With LDA, we obtain for a 2D sheet of monoclinic HfZr2VSe8 (space group C2/m) (number of layers: 2) a work function of 5.69 eV. With PBE, we obtain for the (11-20) face of rhombohedral TaCu (space group R-3m) (film 8.4 angstroms in thickness) a surface energy of 1.90 J/m2.